First-principles data

Ta3CoNi2Si3 in P3m1, No. 156 was studied in DFT-r2SCAN (remark: doubtful: the average over energy may be far from the value at the Fermi level itself, and can even change the other way), where its density of states within about 0.2 eV of the Fermi energy equals 0.428 states/eV per atom. Within SG4, Ti5Au in C2/m, No. 12 is found to have a density of states within about 0.2 eV of the Fermi energy of 1.688 states/eV per atom. SrCu2O3 in Cmmm, No. 65 was studied in MVS, where its density of states within about 0.2 eV of the Fermi energy equals 0.301 states/eV per atom. Fe6CSi2 in P-62m, No. 189 (ferromagnetic order) was studied in DFT-PBEsol, where its density of states within about 0.2 eV of the Fermi energy equals 0.889 states/eV per atom, its spin polarization near the Fermi level equals -54.91 % and its maximum local spin moment equals 2.069 Bohr magnetons. Fe2PtNi5 in Cmmm (+1.5% biaxial strain in the (001) plane) was studied in DFT-PBEsol, where its density of states within about 0.2 eV of the Fermi energy equals 0.796 states/eV per atom, its spin polarization near the Fermi level equals -59.82 %, its maximum local spin moment equals 2.922 Bohr magnetons, its strain energy equals 3.864 meV/atom and its average in-plane stress (tensile positive) equals 3.686 GPa. Within DFT-HSE06, AuAg2In4 in C2/m, No. 12 is found to have a density of states within about 0.2 eV of the Fermi energy of 0.335 states/eV per atom. AuNi2InSn4 in P-3m1, No. 164 was studied in SOGGA, where its density of states within about 0.2 eV of the Fermi energy equals 0.417 states/eV per atom. Within DFT (LDA), W (tungsten) in Im-3m, No. 229 (uniaxially strained by -0.75% along [111]) (remark: doubtful: the pseudopotential, basis or grid may have caused an error) is found to have a density of states within about 0.2 eV of the Fermi energy of 0.589 states/eV per atom.